First-principles data

Task: estimate the DFT (LDA) result for a (010) thin film of InSb (thickness ~9 Å, As replacing the outermost Sb atoms).
Answer: mean distance to the nearest neighbour 2.826 Å, height between the outermost atoms 5.452 Å and distance from a replaced site to the nearest atom of the rest of the film 2.699 Å